Simulation summary

[rev-vdW-DF2] SiO adsorbed on the Ru (0001) facet: d_min(O–Ru), adsorbate O to surface Ru = 2.12 Å, d_min(Si–Ru), adsorbate Si to surface Ru = 2.38 Å, d_O–Si of the adsorbed species = 1.63 Å
[r2SCAN+rVV10] tricarbonyl(2,3-dimethylbutadiene)ruthenium adsorbed on bare RuO2(110), coverage 0.85 per nm², intact (remark: the slab's magnetism is unchecked; the slab's magnetism is probably much exaggerated): d_min(O_ads-Ru_surf) = 2.11 Å, d_min(C_ads-O_surf) = 1.29 Å, maximum adsorption-induced Ru–C bond length change = 0.232 Å, maximum adsorption-induced C–O bond length change = 0.125 Å, largest C-C bond length change, adsorbed minus free molecule = -0.060 Å